First-principles data

r²SCAN+D3(BJ) gives a free-standing 2D crystal of alpha-Sb₂Te₃ (3-layer slab) a mean nearest-neighbour distance of 3.029 Å, a height difference Δz between the highest and lowest atoms of 28.06 Å and a mean interlayer d-spacing of 10.35 Å. PBE+D3(BJ) predicts that a sheet of Janus PtSSe (P3m1) (2 layers) has a mean nearest-neighbour distance of 2.445 Å, a height difference Δz between the highest and lowest atoms of 7.415 Å and a mean interlayer d-spacing of 4.868 Å. PBEsol predicts that the (110) surface of TiAl (Pmmm) (7.1 Å film) has a mean nearest-neighbour distance of 2.747 Å, a slab thickness between the outermost nuclei of 4.784 Å and a minimum nearest-neighbour distance of 2.714 Å. PBEsol gives the (100) Ir3 Ni2 surface (C2/m, monoclinic) (7.5 Å thin film) a mean nearest-neighbour distance of 2.525 Å, a slab thickness between the outermost nuclei of 6.423 Å and a minimum nearest-neighbour distance of 2.518 Å. PBEsol predicts that the (001) NaCl-type SnAs surface (17.2 Å thin film) has a mean nearest-neighbour distance of 2.799 Å, a slab thickness between the outermost nuclei of 14.52 Å and a minimum nearest-neighbour distance of 2.763 Å. PBE predicts that the (112̄0) ordered Cd₀.₅Zn₀.₅S surface (R3m, rhombohedral) (8.0 Å thin film) has a mean nearest-neighbour distance of 2.361 Å, a slab thickness between the outermost nuclei of 6.660 Å and a minimum nearest-neighbour distance of 2.283 Å. PBE+D3(BJ) gives a free-standing 2D crystal of Bi2 S1 Se1 Te1 (R3m, rhombohedral) (number of layers: 1) a mean nearest-neighbour distance of 2.938 Å, a height difference Δz between the highest and lowest atoms of 6.963 Å and an a-axis lattice constant of 4.145 Å. PBE predicts that the (010) C4 Hf1 Mo1 Zr2 surface (Cm, monoclinic) (4.9 Å thin film) has a mean nearest-neighbour distance of 2.133 Å, a slab thickness between the outermost nuclei of 3.422 Å and a minimum nearest-neighbour distance of 1.982 Å. PBEsol gives the (11-20) surface of CaCd2As2 (P-3m1) (4.4 Å film) a mean nearest-neighbour distance of 2.703 Å, a slab thickness between the outermost nuclei of 2.529 Å and a minimum nearest-neighbour distance of 2.646 Å. PBE predicts that the (110) surface of IrCoNiCu (Pmm2) (6.4 Å film) has a mean nearest-neighbour distance of 2.526 Å, a slab thickness between the outermost nuclei of 4.418 Å and a minimum nearest-neighbour distance of 2.506 Å. rev-vdW-DF2 gives a free-standing 2D crystal of Cl2 Cr1 O2 V1 (Pmm2, orthorhombic) (2-layer slab) a mean nearest-neighbour distance of 2.089 Å, a height difference Δz between the highest and lowest atoms of 12.90 Å and a mean interlayer d-spacing of 7.780 Å. PBE predicts that the (110) ordered PbS₀.₄Se₀.₆ surface (C2/m, monoclinic) (16.4 Å thin film) has a mean nearest-neighbour distance of 2.870 Å, a slab thickness between the outermost nuclei of 15.17 Å and a minimum nearest-neighbour distance of 2.692 Å.